Simulation summary

Compound; Symmetry; Case; Theory; Result
RbDyP2O7; P21/c; -; DFT (r2SCAN); bulk modulus 35 GPa
NaLiMo2O4; C2/m; -; r2SCAN+U; calculated band gap 3.61 eV
RuP4; P41212; temperature: 600, bands: hse06, carriers: holes, doping: 19; perturbation theory (r2SCAN); electronic permittivity, as AMSET was given it 15.6
Ba3TiO5 (barium titanium oxide); P4/ncc; -; r2SCAN+U; "density 5.55 g/cm³; energy above competing phases -11 meV/atom"
CdZnSb2 (cadmium zinc antimonide); P21/c; temperature: 600, bands: hse06, carriers: holes, doping: 19; AMSET without the carriers' screening of phonons (r2SCAN's bands fitted to HSE06's, with spin-orbit coupling); "mobility of holes at 600 K by AMSET 141 cm²/(V s); mobility of holes at 600 K by AMSET along the second-best axis 88 cm²/(V s); share of polar phonons in the pure crystal's scattering of holes at 600 K 96 %; rate at which polar phonons scatter holes in the pure crystal at 600 K 37.8 per ps; mobility with 10¹⁹ holes per cm³ at 600 K by AMSET 125 cm²/(V s); conductivity with 10¹⁹ holes per cm³ at 600 K by AMSET 201 S/cm"
Co2Pt3O8 (cobalt platinum oxide); P4332; -; r2SCAN+U; "shear modulus 44 GPa; Young's modulus 121 GPa"
Y3CuO6 (yttrium copper oxide); P-1; -; r2SCAN+U; formation energy -3.12 eV per atom
MgAl2SiP4; Pc; -; DFT (r2SCAN); "shear modulus 43 GPa; Young's modulus 111 GPa"
Ho4Sb3 (holmium antimonide); I4/mmm; (110) face; DFT (PBEsol); work function 3.73 eV
ZnFeAl4O8 (zinc iron aluminum oxide); F-43m; -; r2SCAN+U; calculated band gap 2.64 eV
YNiGa2 intermetallic; Cmcm; -; DFT (LDA); bulk modulus 112 GPa
Si6O9N2; R-3c; -; r2SCAN+rVV10; bulk modulus 65 GPa
CaCu2Al; R-3m; (10-17) surface; DFT (r2SCAN); surface energy 1.10 J/m²
MgNi3O4 (magnesium nickel oxide); Pm-3m; -; DFT (r2SCAN); "shear modulus 112 GPa; Young's modulus 284 GPa"
CaSiTeO6; P312; -; DD-r2SCANH with spin-orbit coupling; calculated band gap 7.23 eV
Mg2Rh3Sb (magnesium rhodium antimonide); R-3m; (02-21) face; DFT (PBEsol); work function 4.42 eV